Simulation summary

We ran PBEsol on Hf2ZrTiN4 [P3m1] and found that its lowest optical phonon at the zone centre (negative if imaginary) is 99.68 cm⁻¹.